Computed values

amorphous ternary oxide containing gallium and zinc in a mole ratio of 1 to 1, Zn atom (bonded to 4 O; to 3 O without the defect; 3.96 Å from the defect) at an O vacancy holding two H (charge +2; as one H on metal and a hydroxyl; the missing O was bonded to 2 Ga and 1 Zn; nearest metals Zn at 1.7 Å, Ga at 1.8 Å, Ga at 3.0 Å, Ga at 3.1 Å and Ga at 3.6 Å) by r²SCAN (remark: not checked against measurements; a learned potential made the glass; includes a lasting rearrangement of the glass; without the cell's charged background, about 0.2 eV higher per unit of positive charge; with the core hole its sign may differ) → initial-state Zn 1s core-level shift (CLS) from the mean Zn binding energy in the defect-free film 0.31 eV, change in the atom's initial-state Zn 1s binding energy on introducing the defect -0.39 eV
wurtzite AlN, Sc<sub>Al</sub>–N<sub>i</sub> complex, defect charge of -3 by r²SCAN (remark: such values missed their lab check, which had only other elements) → initial-state Al 2p BE shift vs. pristine bulk (one atom, 4.7 Å from defect center) -2.01 eV
F at an interstitial site in amorphous Ga-Zn oxide (Ga:Zn = 2:1 at. ratio), site where it relaxes to a fluoride ion in charge state -1, d(F–Zn) = 2.01, 2.20 Å, d(F–Ga) = 2.07 Å, E<sub>F</sub> = E<sub>CBM</sub>, μ_F = ½E(F<sub>2</sub>) by HISS (remark: a learned potential made the glass; not checked against measurements; one site in one model; includes a lasting rearrangement of the glass) → energy required to form the defect in charge state -1 -4.06 eV
hydroxylated hexagonal La2O3(0001), with 10.0 OH per nm², O atom (in C7H12NOZr; bonded to H and Zr; accepting 2 H bonds from O) of the adsorbed product of the step O-Zr(C5H5)(NMe2)2* + H2O → O-Zr(C5H5)(NMe2)(OH)* + HNMe2 (earlier: ZrCp(NMe2)3 binds at O-H and loses NMe2 as HNMe2), coverage 0.83 per nm² by r²SCAN ΔSCF on r²SCAN+rVV10 geometries (remark: not checked against measurements; one of several forms of this termination; the surface is metastable, as it has a lower form; the product may have lower forms; a little less sure, as it converged slowly) → shift in O 1s core ionisation energy relative to oxygen attached to 2 H in H<sub>2</sub>O gas -5.33 eV, electronic relaxation part of the oxygen 1s XPS shift, referenced to O attached to 2 H in H<sub>2</sub>O vapour -3.33 eV
hydroxylated m-HfO<sub>2</sub>(001) with 7.6 bridging OH/nm², band of the skeletal bend at Hf bonded to six O (mixed with the Mo-O stretch of O bonded to two Hf and Mo; skeletal bend at Mo bonded to Cl and five O; one mode per cell) at the reacting site before the step O-H* + O-MoO2Cl* → (O)2MoO2* + HCl (earlier: MoO2Cl2 binds at O-H and loses Cl as HCl), computational cell 1.1 nm² in area by rev-vdW-DF2 (remark: not checked against measurements; less sure, as it couples to atoms that were held) → integrated IR absorption intensity per cell, polarised along the surface normal 30 km/mol
Sc-doped GaN (P63mc, 2.78% of Ga sites substituted, 1.2×10²¹ cm⁻³), neutral dopants on a regular lattice, r2SCAN cell of the dopant-free crystal by r²SCAN (remark: not checked against measurements) → average relative change in lattice parameter for an unconstrained cell 0.232 %, Δc/c upon cell relaxation 0.133 %, in-plane lattice strain (⊥ c) on relaxing the cell 0.282 %, relative change in lattice parameter per unit dopant concentration 1.90 Å3, calculated bandgap shift caused solely by the dopants' lattice strain -0.042 eV
Ir(cod)(Cp)* + O* → Ir(cyclo-CH<sub>2</sub>CH<sub>2</sub>CHCHCH<sub>2</sub>CHCHCH)(Cp)* + OH* step on Ir(100), cod: 1,5-cyclooctadiene by rev-vdW-DF2 (remark: this method puts whole depositions too far uphill; an adsorbate's ring lies on the surface, and has nearly left its metal) → reaction energy relative to isolated adsorbed species, without coadsorbate interactions -3.35 eV
defect-free freestanding 1H-MoTe<sub>2</sub> monolayer with one He atom on it, at its minimum within the opening by r²SCAN+rVV10 → guest–midplane distance 0.00 Å, Bader charge q on the He atom -0.09 e, minimum He(guest)–Mo(sheet) distance 1.87 Å, pore dilation (average lateral displacement of the closest sheet atoms away from the guest species) 0.15 Å, largest shift in position of a sheet atom 0.29 Å, net spin moment 2 μ_B
SiO<sub>2</sub> (amorphous, 4.1 surface OH per nm²), C atom (in a molecule with no bond to the surface; bonded to 3 H and C) of intact adsorbed HNEtMe, surface coverage 0.69 nm⁻² by HSE06 ΔSCF on r²SCAN+rVV10 geometries (remark: not checked against measurements; one small patch, and a learned potential made the glass; the surface is metastable, as it has a lower form; at best metastable, as a reacted form is lower) → core-level C 1s binding-energy shift (relative to C bonded to 3 H and C in gaseous HNEtMe) -0.45 eV
bare (110) surface of NiAl, ordered monolayer of the sulfonic acid C8H18O3S (R-SO3H → RSO3* + ½ H2, R = octyl), 3.46 molecules/nm², 2 per cell by BEEF-vdW on rev-vdW-DF2 geometries (remark: not checked against measurements) → grafting energy per molecule from the vapour onto the ungrafted surface (favourable when negative) -2.21 eV, φ (uncoated substrate) 4.91 eV
Si-O bond-breaking step in wet etching of Zr silicate by aqueous HF plus H<sub>3</sub>O⁺ (cluster model SiF<sub>3</sub>-OZr(OH)<sub>3</sub>), microsolvated by 3 additional H2O, c(preassociated etchant) = 1 mol/L, associative path by PBE0-D3(BJ)/SMD//B3LYP-D4 (remark: this method missed its lab check; includes the metal's uptake of water; the metal may hold too few waters; forms with a further bridge, which can be much lower, were left out) → Gibbs energy ΔG at 25 °C of the third intermediate (an adduct) referenced to infinitely separated reactants -46.9 kJ/mol, ΔG‡ of TS4 measured from the separated reactants at 25 °C (Si–O scission and H transfer) -18.9 kJ/mol, ΔG(separated reactants → product complex) at 25 °C -46.2 kJ/mol
amorphous ternary oxide containing indium and gallium in a mole ratio of 1 to 2, O atom (bonded to 1 In and 2 Ga; 3.81 Å from the defect) at interstitial H (charge -1; as H on metal; nearest metals In at 1.8 Å, Ga at 2.3 Å, Ga at 2.5 Å, In at 3.0 Å and In at 3.1 Å) by HSE06 on r²SCAN geometries (remark: such values missed their lab check; a learned potential made the glass; usually not the lowest form at this charge) → electric quadrupole coupling constant C_Q of the O-17 nucleus -5.59 MHz
gaseous MoCp(OMe)2, name: (cyclopentadienyl)dimethoxomolybdenum by binary-encounter-Bethe (BEB) theory on G0W0 levels//ωB97X-D3(BJ) (remark: not checked against measurements) → Maxwellian EII rate coefficient at kT_e = 2 eV 2.3e-15 m³/s, Maxwellian EII rate coefficient at kT_e = 3 eV 1.1e-14 m³/s, Maxwellian EII rate coefficient at kT_e = 5 eV 5.2e-14 m³/s, Maxwellian EII rate coefficient at kT_e = 10 eV 2.2e-13 m³/s
the reaction CH2C(O)CHCCH* → CH2C(O)CHCC* + H* on Al/Ru-terminated RuAl(110) by rev-vdW-DF2 (remark: this method missed its lab check) → forward barrier E<sub>a</sub>,fwd, referenced to the adsorbed reactant 0.51 eV
aqueous [La(C6H5O2)(H2O)8]²⁺, tricapped trigonal prismatic, singlet, ligand bound by 1 phenolic O, protonated at phenolic O; ligand, in any protonation state: catecholate by ωB97M-V/SMD//B3LYP-D4 with no outer waters → E<sub>HOMO</sub> -7.887 eV, orbital energy of the possibly diffuse LUMO 0.305 eV, gas-to-solution transfer energy (continuum solvent model) -900.6 kJ/mol, dipole moment in the center-of-mass frame 14.83 D
IrO2 (P42/mnm), Ar migration by the interstitial mechanism, in the slowest direction, within the (001) plane by RPBE + harmonic transition-state theory on rescaled r²SCAN geometries and vibrations (remark: not checked against measurements; the small cell strains the saddle, raising its energy; most of the impurity would be trapped at vacancies, so a measured diffusivity would be lower) → log10 of the diffusion coefficient in m²/s at 100 °C -34.9, log10 of the diffusion coefficient in m²/s at 400 °C -22.1, log10 of the diffusion coefficient in m²/s at 800 °C -16.2, Arrhenius activation energy E<sub>a</sub> of diffusion at 400 °C 2.12 eV, log10 D<sub>0</sub> (D<sub>0</sub> in m²/s, T = 400 °C) -6.2
amorphous multicomponent oxide with In, Ga and Zn cations in a mole ratio of 1:2:1, In atom (bonded to 6 O; to 5 O without the defect; 2.74 Å from the defect) at an O vacancy with two H 2.2 and 4.7 Å away (charge +2; as one H on metal and a hydroxyl; the missing O was bonded to 2 In, 1 Ga and 1 Zn; the metals nearest to the vacant site are Zn at 2.0 Å, Ga at 2.1 Å, In at 2.5 Å, In at 2.9 Å and Ga at 3.2 Å) by r²SCAN (remark: not checked against measurements; a learned potential made the glass; without the cell's charged background, about 0.2 eV higher per unit of positive charge; with the core hole its sign may differ) → initial-state In 1s core-level shift (CLS) from the mean In binding energy in the defect-free film 0.65 eV, change in the atom's initial-state In 1s binding energy on introducing the defect 0.69 eV
beta-Si3N4 (P63/m), Re on Si's site, charge 0, spin 1/2, about Cs symmetry, nucleus: Si with 4 N at 1.71 to 1.75 Å, 2.98 Å from the atom with the most spin, mean of 2 alike by DD-PBE0 on HSE06 geometries (remark: the isotropic part lacks core polarization) → Si-29 contact hyperfine constant -1.54 MHz, A<sub>dip</sub>(²⁹Si) (A∥ = A<sub>iso</sub> + 2A_dip) -0.97 MHz
amorphous multicomponent oxide with In, Ga and Zn cations in a mole ratio of 2:1:2, O atom (bonded to 3 In and 1 Zn at 2.02 to 2.24 Å), defect-free, melt-quenched sample 6 by r²SCAN with semicore states (remark: such values missed their lab check; a learned potential made the glass) → electric quadrupole coupling constant C_Q of the O-17 nucleus 2.46 MHz
AbbA BccB bilayer of GaSe-type In<sub>2</sub>SSe with an S/S interface, atomic planes Se-In-In-S-S-In-In-Se from the bottom, sites labeled bottom to top, uppercase for anions and lowercase for cations by optB86b-vdW (remark: not checked against measurements; sensitive to the choice of valence shells) → vertical separation between the closest atomic planes of neighboring layers 2.895 Å
monoclinic ZrO2 (P21/c), C on O's site next to La on Zr's site, charge -1, on the O site with 4 Zr at 2.15 to 2.27 Å by r²SCAN → 2-atom average of the O net atomic charge (Bader) at 2.4 Å from the defect center -1.35 e, 2-atom average of the Zr net atomic charge (Bader) at 2.6 Å from the defect center 2.49 e, Q_O (Bader, single atom at r = 2.7 Å from the defect centre) -1.18 e, Q_Zr (Bader, single atom at r = 2.9 Å from the defect centre) 2.58 e, Q_O (Bader, single atom at r = 2.9 Å from the defect centre) -1.29 e, Q_O (Bader, single atom at r = 3.0 Å from the defect centre) -1.35 e
splitting of Si(OSiH<sub>3</sub>)(CH<sub>3</sub>)<sub>2</sub>–OSiH<sub>3</sub> (a cluster mimicking low-k organosilica) at the Si–O bond by F⁻ in water, associative attack at 1 molar etchant, with 3 more water molecules included explicitly by r²SCAN-D4/SMD//B3LYP-D4 (remark: this method missed its lab check; the change with temperature is unreliable) → log10 of the pseudo-first-order Eyring rate constant per bond in s⁻¹ at 80 °C and 1 mol/L etchant -0.6
amorphous ternary oxide containing indium and gallium in a mole ratio of 1 to 5, O atom (bonded to 3 Ga; 2.55 Å from the defect) at an O vacancy with one H 2.8 Å away (charge -1; as H on metal; the missing O was bonded to 3 Ga; the metals nearest to the vacant site are Ga at 1.5 Å, Ga at 1.7 Å, Ga at 2.2 Å, Ga at 3.2 Å and Ga at 3.3 Å) by r²SCAN (remark: not checked against measurements; a learned potential made the glass; metals trap two of the electrons, and in HSE06 such forms are almost never as stable as charge +1; without the cell's charged background, about 0.2 eV higher per unit of positive charge; with the core hole its sign may differ) → initial-state O 1s core-level shift (CLS) from the mean O binding energy in the defect-free film -0.23 eV, change in the atom's initial-state O 1s binding energy on introducing the defect -0.10 eV
amorphous InGaZnO4, O atom (bonded to 3 In and 1 Zn; 3.96 Å from the defect) at interstitial H (charge +1; as a hydroxyl; nearest metals Ga at 2.6 Å, In at 2.7 Å, In at 2.7 Å, Ga at 3.0 Å and Zn at 3.4 Å) by r²SCAN (remark: such values missed their lab check; a learned potential made the glass; includes a lasting rearrangement of the glass; the sign means little, as η is near 1) → electric quadrupole coupling constant C_Q of the O-17 nucleus -2.39 MHz, quadrupolar asymmetry 0.99